The Mn 2p level in manganese aluminum silicide (Mn3Al9Si) (space group P63/mmc) (reference: ferromagnetic MnP, in space group 62) was studied in r²SCAN, where its binding energy with respect to E_F equals 638.30 eV, its core-level ΔE_b equals -0.40 eV, its initial-state contribution to the core-level shift equals -0.59 eV and its BE shift due to core-hole screening equals 0.19 eV.
Within r²SCAN, magnesium tungsten oxide (Mg3WO6) (space group R-3) is found to have an rms vibrational amplitude of magnesium along a single axis at T = 298 K of 0.078 Å, an rms vibrational amplitude of tungsten along a single axis at T = 298 K of 0.061 Å and an rms vibrational amplitude of oxygen along a single axis at T = 298 K of 0.079 Å.
Within r²SCAN, zirconium gallium carbide (Zr4GaC3) (space group P63/mmc) is found to have an upper limit of the phonon spectrum of 644 cm-1.
Holes in SrBiO2I (space group Cmcm) was studied in r²SCAN + SOC, where its thermopower at 900 K for a doping level of 1e+18 cm⁻³ equals 798 μV K⁻¹, its thermopower at 900 K for a doping level of 1e+19 cm⁻³ equals 599 μV K⁻¹, its thermopower at 900 K for a doping level of 1e+20 cm⁻³ equals 402 μV K⁻¹ and its thermopower at 900 K for a doping level of 1e+21 cm⁻³ equals 210 μV K⁻¹.
Within r²SCAN, verneite (Na2Ca3Al2F14) is found to have a largest longitudinal piezoelectric stress constant of 0.17 C/m2, a piezoelectric coefficient d_33 maximized over crystal orientation of 2.5 pC/N, a maximum shear piezoelectric charge constant of 4.4 pC/N, a magnitude of the hydrostatic piezoelectric coefficient d_h of 0.0 pC/N, a longitudinal piezoelectric g constant maximised over direction of 40.5 mV m/N and a largest electromechanical coupling k_t² of 0.4 %.
In the lab, Al2Si2O7 (high-pressure phase) shows a refractive index of 1.757 (at 589 nm, mean index, synthesised above about 100 kbar, possible OH content). Al2Si2O7 (space group C2/m) was studied in r²SCAN, where its high-frequency dielectric constant ε_∞ equals 2.89, its ionic contribution to the dielectric constant equals 9.17, its RI equals 1.70, its birefringence δ equals 0.049, its sub-bandgap reflectance equals 0.067 and its electronic polarizability α_e equals 9.93 Å³ per formula unit.
Within r²SCAN, calcium zinc phosphide (Ca2ZnP2) (space group Cmc21) is found to have a first-neighbor distance r(Zn–P) of 2.41 Å and a first-neighbor distance r(Ca–P) of 2.81 Å.
Within r²SCAN+U, strontium nickel vanadium oxide (SrNi2V2O8) (space group R-3) is found to have an upper limit of the phonon spectrum of 982 cm-1, a highest LO phonon frequency at Γ of 973 cm-1, a first moment of the normalized phonon density of states of 375 cm-1, a Debye temperature from the mean lattice vibrational frequency of 719 K, a largest phonon band gap of 264 cm-1 and an E_ZPE of 69.7 meV atom⁻¹.
Electron transport in KC6O3NH2Cl2 (space group P-1) was studied in r²SCAN + SOC (remark: The undoped crystal's own electrons and holes change the coefficient by 10 μV/K or more up to 10¹⁸ per cm³ at 900 K, and the second set's often at heavier doping and lower temperature too. Those values hang on the gap, and on giving electrons and holes the same relaxation time. r2SCAN usually makes a gap too narrow. HSE06 gives these bands a gap of 2.19 eV; The electrons are so heavy that they may hop rather than move in bands, which the calculation assumes), where its thermopower at 900 K for a doping level of 1e+18 cm⁻³ equals -616 μV K⁻¹, its thermopower at 900 K for a doping level of 1e+19 cm⁻³ equals -573 μV K⁻¹, its thermopower at 900 K for a doping level of 1e+20 cm⁻³ equals -375 μV K⁻¹ and its thermopower at 900 K for a doping level of 1e+21 cm⁻³ equals -172 μV K⁻¹.
Valence-band holes in thallium aluminum oxide (TlAlO2) (space group Fd-3m) was studied in HSE06 + SOC, where its thermopower at 900 K for a doping level of 1e+18 cm⁻³ equals 846 μV K⁻¹, its thermopower at 900 K for a doping level of 1e+19 cm⁻³ equals 647 μV K⁻¹, its thermopower at 900 K for a doping level of 1e+20 cm⁻³ equals 449 μV K⁻¹ and its thermopower at 900 K for a doping level of 1e+21 cm⁻³ equals 250 μV K⁻¹.
Electron transport in monoclinic WO3 (space group P21/c) was studied in HSE06 + SOC, where its thermopower at 600 K for a doping level of 1e+18 cm⁻³ equals -602 μV K⁻¹, its thermopower at 600 K for a doping level of 1e+19 cm⁻³ equals -405 μV K⁻¹, its thermopower at 600 K for a doping level of 1e+20 cm⁻³ equals -212 μV K⁻¹ and its thermopower at 600 K for a doping level of 1e+21 cm⁻³ equals -54 μV K⁻¹.
Within r²SCAN, Sr2AlO3F (space group P4/nmm) is found to have a F c-axis RMS displacement at 298 K of 0.098 Å and a root-mean-square displacement of fluorine perpendicular to the c axis at 298 K of 0.122 Å.
hafnium zirconium nickel arsenide (Hf2ZrNi4As4) (space group Pm) (at 300 K) was studied in r²SCAN, where its median free path ℓ of the phonons that carry heat equals 42 nm, its median group velocity of heat-carrying phonons equals 2.5 km/s and its median τ_ph (heat carriers) equals 14 ps.
Within r²SCAN+U, NiCrO(PO4) (space group C2/c) (at 600 K) is found to have a lattice thermal conductivity (k_L) of 6.2 W/mK, an isotopically pure κ_ph of 6.3 W/mK, a lattice thermal conductivity at a grain size of 100 nm of 4.8 W/mK, a phonon thermal diffusivity of 1.8 mm²/s, a heat capacity at constant volume (C_v) of 3.40 MJ/(m³ K) and a mode-heat-capacity-weighted average anharmonic linewidth as a percentage of frequency of 2.7.
scandium tungsten oxide (Sc2WO6) (space group P42/mnm) was studied in r²SCAN, where its binding energy E_b of the Frohlich hole polaron equals 262 meV and its electron Fröhlich polaron binding energy equals 283 meV.
Within r²SCAN+rVV10, barium zinc selenide (Ba2ZnSe3) (space group Pnma) is found to have an average on-site harmonic force constant for barium of 71 N/m, an average on-site harmonic force constant for zinc of 81 N/m and an average on-site harmonic force constant for selenium of 82 N/m.